{"compound": "Ba1 Ca1 Co1 O6 W1", "space_group": "F-43m", "method": "LDA", "D(E) averaged from about 0.4 eV below to about 0.4 eV above E_F [states/eV per atom]": 0.341, "spin polarization around the Fermi energy [%]": -80.13, "largest single-site spin moment (m_max) [μB]": 2.580}
{"compound": "Zr6NbRh5", "space_group": "C2/m", "method": "HSE06", "D(E) averaged from about 0.4 eV below to about 0.4 eV above E_F [states/eV per atom]": 0.571}
{"compound": "AgGaOS", "space_group": "P21/c", "system": "(001) surface, 14.6 Å film", "method": "r2SCAN", "ionization energy [eV]": 6.3}
{"compound": "CdSe", "space_group": "R3m", "method": "SCAN+rVV10", "calculated maximum bandgap in the neighbourhood of the Fermi energy [eV]": 0.919, "calculated gap between the highest occupied and lowest unoccupied levels [eV]": 0.919, "expt.": "CdSe (hexagonal (α)): band gap 1.7 eV (direct)"}
{"compound": "Co1 Hf1 Ni1 Zn1", "space_group": "F-43m", "method": "PBEsol+DMFT", "largest long-lived d-shell local moment in the paramagnetic state [μB]": 0.372, "highest instantaneous on-site magnetic moment of the d electrons [μB]": 1.426, "m*/m_band": 1.442}
{"compound": "Au2 Ga2 In1", "space_group": "P63/mmc", "system": "neutral V(In) defect, pure-element reservoirs, 30-atom supercell", "method": "PBEsol", "E_f [eV]": 1.8}
{"compound": "ordered Sb2SSe0.5Te1.5", "space_group": "Cm", "system": "freestanding sheet, 3 layers thick", "method": "r²SCAN+rVV10", "remark": "doubtful", "vacuum work function [eV]": 6.0}
{"compound": "Ti2AlC MAX phase", "system": "Sn(Al) defect, with 5.56% tin", "method": "HSEsol", "D(E) averaged from about 0.4 eV below to about 0.4 eV above E_F [states/eV per atom]": 0.269}
{"compound": "Au8 In1 Pd2 Sn1", "space_group": "P-1", "method": "PET-OMat-S (machine-learned potential)", "heat of formation [eV/atom]": -0.2}
{"compound": "YGaN2", "space_group": "P3m1", "system": "(11-20) surface, 3.5 Å film", "method": "rSCAN", "remark": "doubtful: it includes the strain energy of another functional's geometry", "E_surf [J/m2]": 0.9}
{"compound": "C1 Cu4 Se7 Sn2 Zn2", "space_group": "P1", "system": "closely spaced impurity pair", "method": "WC", "remark": "doubtful: it includes the strain energy of another functional's geometry", "E(pair) − E(isolated defects) [eV]": 0.083}
{"compound": "mercuric iodide", "space_group": "I41/amd", "method": "HISS", "calculated bandgap energy [eV]": 2.6, "expt.": "HgI2 (tetragonal (red), P42/nmc): band gap 2.1 eV (single crystal)"}
{"compound": "Bi2Te2S", "space_group": "P-1", "system": "neutral Te-on-Bi antisite (6-fold site), 30-atom cell", "method": "WC", "remark": "doubtful", "net μ_spin per cell [μB]": 0.006, "largest single-site spin moment (m_max) [μB]": 0.001}
{"compound": "rhombohedral lanthanum gallate", "system": "Eu(La) defect, with 25% europium", "method": "LDA", "net μ_spin per cell [μB]": 6, "largest single-site spin moment (m_max) [μB]": 6.127}
{"compound": "Al1 O3 V1", "space_group": "P21/m", "system": "(100) slab, 9.8 Å thick film", "method": "r²SCAN+D3(BJ)", "remark": "not the ground state", "E_vac − E_CBM [eV]": 4.1}
{"compound": "ordered In0.25Ga0.75P0.25As0.75", "space_group": "R3m", "system": "Pb(In) defect, on 1 of 4 sublattice sites", "method": "r²SCAN+rVV10", "remark": "doubtful", "substitution energy [eV]": 1.7}